{"formula": "nickel platinum antimonide (Ni₉Pt₂Sb)", "sg": "P4/mmm, tetragonal", "xc": "r2SCAN meta-GGA", "density [g cm⁻³]": 11.89, "energy relative to the most stable decomposition products [meV/atom]": 36, "cohesive energy Ec [eV/atom]": 4.72, "N(EF) [per eV per atom]": 1.12}
{"formula": "niobium nickel palladium antimonide (Nb₈Ni₂PdSb₄)", "sg": "I-42m, tetragonal", "xc": "DFT (PBEsol)", "density [g cm⁻³]": 9.11, "energy relative to the most stable decomposition products [meV/atom]": 23, "N(EF) [per eV per atom]": 0.72}
{"formula": "cubic Laves phase Ir₂La", "xc": "r2SCAN meta-GGA", "density [g cm⁻³]": 15.22, "energy relative to the most stable decomposition products [meV/atom]": -116, "cohesive energy Ec [eV/atom]": 6.84, "N(EF) [per eV per atom]": 0.31}
{"formula": "Ga₂In₂CuSb₂PTe₂", "sg": "I-4m2, tetragonal", "xc": "r2SCAN+rVV10", "density [g cm⁻³]": 5.64, "energy relative to the most stable decomposition products [meV/atom]": 74, "cohesive energy Ec [eV/atom]": 3.21}
{"formula": "discandium carbide", "sg": "P-3m1, trigonal", "xc": "r2SCAN meta-GGA", "density [g cm⁻³]": 3.13, "energy relative to the most stable decomposition products [meV/atom]": 26, "cohesive energy Ec [eV/atom]": 5.77, "N(EF) [per eV per atom]": 0.44}
{"formula": "HgPbAg₂Te₃S", "sg": "Cm, monoclinic", "xc": "r2SCAN+rVV10", "density [g cm⁻³]": 6.82, "energy relative to the most stable decomposition products [meV/atom]": 140, "cohesive energy Ec [eV/atom]": 2.67, "N(EF) [per eV per atom]": 0.17}
{"formula": "orthorhombic barium plutonate", "xc": "r2SCAN meta-GGA", "density [g cm⁻³]": 8.47, "energy relative to the most stable decomposition products [meV/atom]": -25, "cohesive energy Ec [eV/atom]": 6.10, "observed": "BaPuO3 (cubic, Pm-3m): density 8.52 g/cm³"}
{"formula": "YTiNbO6", "sg": "P21/c", "xc": "r2SCAN meta-GGA", "density [g cm⁻³]": 5.12, "energy relative to the most stable decomposition products [meV/atom]": 7, "cohesive energy Ec [eV/atom]": 7.00}
{"formula": "cobalt gallium germanide (CoGa₆Ge₂)", "sg": "P-62m, hexagonal", "xc": "r2SCAN meta-GGA", "density [g cm⁻³]": 6.93, "energy relative to the most stable decomposition products [meV/atom]": 155, "cohesive energy Ec [eV/atom]": 3.21, "N(EF) [per eV per atom]": 0.28}
{"formula": "intermetallic V₈Cr", "sg": "I4/mmm, tetragonal", "xc": "r2SCAN meta-GGA", "density [g cm⁻³]": 6.45, "cohesive energy Ec [eV/atom]": 4.53, "N(EF) [per eV per atom]": 1.27}
{"formula": "titanium tantalum carbide (Ti₂TaC₂)", "sg": "C2/m, monoclinic", "xc": "r2SCAN meta-GGA", "density [g cm⁻³]": 8.15, "energy relative to the most stable decomposition products [meV/atom]": 75, "cohesive energy Ec [eV/atom]": 7.31, "N(EF) [per eV per atom]": 0.38}
{"formula": "zirconium titanium nitride (ZrTi₄N₆)", "sg": "Cmcm, orthorhombic", "xc": "DFT (PBEsol)", "density [g cm⁻³]": 5.60, "energy relative to the most stable decomposition products [meV/atom]": 6, "N(EF) [per eV per atom]": 0.35}
{"formula": "barium hafnium titanium oxide (Ba₈HfTi₇O₂₄)", "sg": "I4mm, tetragonal", "xc": "r2SCAN+U", "density [g cm⁻³]": 6.31, "energy relative to the most stable decomposition products [meV/atom]": 4}
{"formula": "hafnium phosphide", "sg": "P-6m2, hexagonal", "xc": "r2SCAN+rVV10", "density [g cm⁻³]": 9.55, "energy relative to the most stable decomposition products [meV/atom]": 198, "cohesive energy Ec [eV/atom]": 6.37, "N(EF) [per eV per atom]": 0.28, "observed": "HfP (P63/mmc): density 9.78 g/cm³ (X-ray)"}
{"formula": "FeCo5", "sg": "Cmmm", "xc": "r2SCAN+rVV10", "density [g cm⁻³]": 8.92, "energy relative to the most stable decomposition products [meV/atom]": 59, "cohesive energy Ec [eV/atom]": 4.99, "N(EF) [per eV per atom]": 0.58}
{"formula": "Ca3Al8IrO16", "sg": "Cm", "xc": "r2SCAN meta-GGA", "density [g cm⁻³]": 4.53, "energy relative to the most stable decomposition products [meV/atom]": 152, "cohesive energy Ec [eV/atom]": 6.11}
{"formula": "vanadium selenide (V₅Se₈)", "sg": "C2/m, monoclinic", "xc": "r2SCAN+rVV10", "density [g cm⁻³]": 5.87, "energy relative to the most stable decomposition products [meV/atom]": 107, "cohesive energy Ec [eV/atom]": 4.44, "N(EF) [per eV per atom]": 0.29}
{"formula": "CdZn2Te3", "sg": "Imm2", "xc": "r2SCAN meta-GGA", "density [g cm⁻³]": 5.66, "energy relative to the most stable decomposition products [meV/atom]": 7, "cohesive energy Ec [eV/atom]": 2.37}
{"formula": "NiO(OH)", "sg": "Cm", "xc": "r2SCAN+U+rVV10", "density [g cm⁻³]": 4.71, "energy relative to the most stable decomposition products [meV/atom]": 47, "observed": "NiO(OH) (β): density 4.6 g/cm³"}
{"formula": "Sc7In8NbF48", "sg": "R-3", "xc": "r2SCAN meta-GGA", "density [g cm⁻³]": 3.82, "energy relative to the most stable decomposition products [meV/atom]": 21, "cohesive energy Ec [eV/atom]": 4.95}
{"formula": "inverse spinel magnesium ferrite", "sg": "P4₁22, tetragonal", "xc": "r2SCAN+U", "density [g cm⁻³]": 4.52, "energy relative to the most stable decomposition products [meV/atom]": -24, "observed": "MgFe2O4 (spinel, Fd-3m): density 4.52 g/cm³ (X-ray density)"}
{"formula": "cadmium zinc tungsten oxide (Cd₂₄Zn₇WO₃₂)", "sg": "Cm, monoclinic", "xc": "r2SCAN meta-GGA", "density [g cm⁻³]": 6.48, "energy relative to the most stable decomposition products [meV/atom]": 93, "cohesive energy Ec [eV/atom]": 3.39, "N(EF) [per eV per atom]": 0.09}
{"formula": "Ca2Pt2Ge", "sg": "C2/c", "xc": "DFT-LDA", "density [g cm⁻³]": 9.04, "energy relative to the most stable decomposition products [meV/atom]": -26, "N(EF) [per eV per atom]": 0.50}
{"formula": "Gd₂PI₂", "sg": "P-3m1, trigonal", "xc": "r2SCAN+rVV10", "density [g cm⁻³]": 6.37, "energy relative to the most stable decomposition products [meV/atom]": -90, "cohesive energy Ec [eV/atom]": 4.74, "N(EF) [per eV per atom]": 0.34}